BaCo2Pb2 (space group I4/mmm) by MS0 -> density of states within about 0.2 eV of the Fermi level 0.799 states/eV per atom, spin polarisation near the Fermi level -43.24 %, largest spin moment on one atom 1.822 μB
Ti3Cr5 (space group Im-3m), on the lattice of V3Cr5 by PBEsol -> density of states within about 0.2 eV of the Fermi level 1.424 states/eV per atom, largest spin moment on one atom 0.000 μB
WNi7 (space group I4/mmm) by r2SCAN -> density of states within about 0.2 eV of the Fermi level 0.982 states/eV per atom
GaB3N3P (space group Amm2) by HSE06 -> density of states within about 0.2 eV of the Fermi level 0.214 states/eV per atom
NdNiO2 (space group P4/mmm) by r2SCAN -> density of states within about 0.2 eV of the Fermi level 1.294 states/eV per atom, mean Fermi velocity 0.604 10⁵ m/s, spin polarisation near the Fermi level 98.78 %, largest spin moment on one atom 2.895 μB
NbCu3 intermetallic (space group Fm-3m) by r2SCAN -> density of states within about 0.2 eV of the Fermi level 0.356 states/eV per atom, mean Fermi velocity 4.218 10⁵ m/s
Rh5Cu2 intermetallic (space group Immm), uniaxial [001] strain of +2.4%, laterally clamped by PBEsol (remark: doubtful: the average over energy may be far from the value at the Fermi level itself, and can even change the other way) -> density of states within about 0.2 eV of the Fermi level 1.326 states/eV per atom
GaBSb2 (space group R3m), in the InBSb2 lattice by PBEsol -> density of states within about 0.2 eV of the Fermi level 0.116 states/eV per atom
scandium selenide (Sc2Se) (space group P63mc), in the Sc2S lattice by MS-B86bl -> density of states within about 0.2 eV of the Fermi level 0.935 states/eV per atom
indium gold phosphide (In3Au2P5) (space group P4/mmm) by WC -> density of states within about 0.2 eV of the Fermi level 0.437 states/eV per atom
FeCoPtAu5 intermetallic (space group Pmm2) by HSE06 -> density of states within about 0.2 eV of the Fermi level 0.315 states/eV per atom, spin polarisation near the Fermi level -30.62 %, largest spin moment on one atom 3.571 μB
PtCo3Ag3Cu (space group P-4m2) by LDA -> density of states within about 0.2 eV of the Fermi level 1.117 states/eV per atom, spin polarisation near the Fermi level -73.51 %, largest spin moment on one atom 1.685 μB
PtMoSe3Te (space group Pm) by r²SCAN+rVV10 -> density of states within about 0.2 eV of the Fermi level 0.505 states/eV per atom
Au5NiBi intermetallic (space group P4/mmm) by HISS -> density of states within about 0.2 eV of the Fermi level 0.345 states/eV per atom, elastic constant C11 139.9 GPa, elastic constant C12 107.1 GPa, elastic constant C13 93.34 GPa, elastic constant C33 150.7 GPa, elastic constant C44 33.81 GPa
MoW6 intermetallic (space group C2/m) by optB88-vdW -> density of states within about 0.2 eV of the Fermi level 0.509 states/eV per atom
γ-MoC (space group P-6m2) by HISS -> density of states within about 0.2 eV of the Fermi level 0.142 states/eV per atom
LaAu3Al2 intermetallic (space group P6/mmm) by PBEsol -> density of states within about 0.2 eV of the Fermi level 0.526 states/eV per atom, shear modulus (Hill average) 42.76 GPa, Young's modulus (Hill average) 114.3 GPa, elastic constant C11 157.8 GPa, elastic constant C12 84.13 GPa, elastic constant C13 94.29 GPa
titanium niobium nitride (TiNbN2) (space group P4/mmm), under biaxial strain of +0.8% in the (001) plane by mBEEF -> density of states within about 0.2 eV of the Fermi level 0.460 states/eV per atom, mean Fermi velocity 7.986 10⁵ m/s, mean in-plane stress, positive in tension 5.342 GPa
lanthanum iron cadmium oxide (La2FeCdO6) (space group R-3) by r2SCAN -> density of states within about 0.2 eV of the Fermi level 0.171 states/eV per atom, spin polarisation near the Fermi level 100 %, largest spin moment on one atom 3.520 μB
AgCuAl intermetallic (space group Imma), in the PtCuAl lattice by LDA -> density of states within about 0.2 eV of the Fermi level 0.199 states/eV per atom
tin vanadium molybdenum sulfide (SnVMoS6) (space group P3m1), external pressure of 1 GPa by WC -> density of states within about 0.2 eV of the Fermi level 0.307 states/eV per atom, spin polarisation near the Fermi level 42.73 %, largest spin moment on one atom 1.058 μB
scandium bismuth selenide (Sc5BiSe4) (space group Immm), +1% (001) biaxial strain, out-of-plane dimension fixed by HSE06 -> density of states within about 0.2 eV of the Fermi level 0.471 states/eV per atom
Ta7In (space group Cmmm), at 6 GPa by r2SCAN -> density of states within about 0.2 eV of the Fermi level 0.734 states/eV per atom
Hf4Fe3Pt intermetallic (space group Pmmm) by LDA -> density of states within about 0.2 eV of the Fermi level 0.695 states/eV per atom, spin polarisation near the Fermi level 41.85 %, largest spin moment on one atom 0.756 μB